First-principles data

[BLYP] ordered Mg0.2Cd0.4Zn0.4S [Imm2], (001) biaxial strain, ε = +1%: strain-induced change in total energy = 1.058 meV atom⁻¹, direction-averaged in-plane stress σ_ip (positive for tension) = 0.607 GPa
[r2SCAN] KSr2O6I [R-3], (11-20) biaxial strain, ε = -0.75% (remark: without LO-TO splitting): highest-frequency Γ mode without LO–TO splitting = 718 cm⁻¹
[r2SCAN] SrLaAgAl [F-43m]: density of electronic states g(E) within roughly 0.2 eV on either side of the Fermi level = 0.708 states/eV per atom, Fermi velocity averaged over the Fermi surface = 4.149 10⁵ m/s, intraband plasma frequency ω_p (isotropic average) = 3.932 eV
[r²SCAN+D3(BJ)] Be2Cl3I [Cm]: V/N = 26.2 Å³/atom
[SevenNet-l3i5 (machine-learned potential)] aluminium monoxycarbide [P-4m2]: V/N = 11.5 Å³/atom
[PBEsol] HfAl2Si [I4/mmm]: electron-phonon resistivity at 300 K = 19.9 μΩ-cm
[PET-MAD-S 1.6 (machine-learned potential)] Na2SnGeBr6 [R3] (remark: doubtful: the cell's symmetry or starting geometry may have kept it from a lower structure; without LO-TO splitting): highest-frequency Γ mode without LO–TO splitting = 161 cm⁻¹
[LDA] V2PdN [R-3m]: V/N = 11.1 Å³/atom
[HISS+SOC] BaRh2GaAs [I4mm]: calculated electronic band gap = 0.00 eV
[PBEsol] CsK2Ag3C6 [C2/m] (remark: doubtful: it relaxed to a cell whose proportions differ from the given one's by over 8%): V/N = 25.8 Å³/atom
[PBEsol] Ta4W [R-3m], uniaxial [11-20] strain of -3%: lowest zone-center optical phonon frequency (negative if imaginary) = 129.2 cm⁻¹
[PET-OMat-S (machine-learned potential)] CuNiH3 [Pm-3m]: aggregate compressional wave velocity V_P = 5.579 km/s, polycrystalline transverse sound velocity = 2.663 km/s, elastic-constant Debye temperature T_D = 475.2 K
[PBEsol] ordered Sn0.125Ge0.75Si0.125 [P3m1], under 1 GPa pressure: V/N = 23.5 Å³/atom
[HSE06] MgSbO3 [R-3], on the lattice of MgBiO3: calculated minimum direct band gap = 2.810 eV
[HSE06+D3] GaCl2I [P-1], under 0.5 GPa pressure (remark: without LO-TO splitting): highest-frequency Γ mode without LO–TO splitting = 422 cm⁻¹
[PBEsol] ZnCd2Se3 [P3m1], uniaxial [0001] strain of -3%: lowest zone-center optical phonon frequency (negative if imaginary) = 22.14 cm⁻¹